Simulation summary

the isolated neutral Al–Re diatomic system (lowest electronic state found, head-on collision, vs. center-of-mass energy) was studied in scalar-relativistic PBE0 (remark: not checked against measurements), where its distance of closest approach (at 300 eV) equals 0.786 Å, its distance of closest approach (at 1000 eV) equals 0.555 Å and its distance of closest approach (at 3000 eV) equals 0.3858 Å.
Within scalar-relativistic MP2, the isolated neutral H–Li diatomic system (lowest electronic state found, head-on collision, vs. center-of-mass energy) (remark: not checked against measurements) is found to have a distance of closest approach (at 1 eV) of 0.950 Å, a distance of closest approach (at 3 eV) of 0.844 Å, a distance of closest approach (at 10 eV) of 0.639 Å, a distance of closest approach (at 100 eV) of 0.1935 Å and a distance of closest approach (at 300 eV) of 0.0945 Å.